Simulation summary

DFT-PBEsol gives a sheet of FePTe3 (+4% uniaxial strain in its plane, at right angles to a shortest lattice vector) an electron affinity (EA) of 4.7 eV.
PBE0@PBE gives an atomically thin sheet of SnO2 an electron affinity (EA) of 5.0 eV.
DFT-r2SCAN gives a sheet of Mo2SSe3 (+1.6% biaxial strain in its plane) (remark: doubtful) an electron affinity (EA) of 4.5 eV.
HSEsol gives a sheet of InScSe3 (remark: doubtful) an electron affinity (EA) of 4.5 eV.
DFT-r2SCAN predicts that an atomically thin sheet of ReMoS4 has an electron affinity (EA) of 4.4 eV.
DFT-PBEsol gives an atomically thin sheet of ZnGa2S4 an electron affinity (EA) of 4.0 eV.
HSE06@PBE predicts that an atomically thin sheet of LaOBiS2 (in-plane εxx = εyy = -0.8%) has an electron affinity (EA) of 4.2 eV.
rev-vdW-DF2 gives an atomically thin sheet of BiOBr an electron affinity (EA) of 5.0 eV.